MgCr3S4 (space group C2/c), element: Cr; r2SCAN+U+V; mean U by linear response in r2SCAN: 5.91 eV; mean V to the ligands by linear response in r2SCAN: 0.28 eV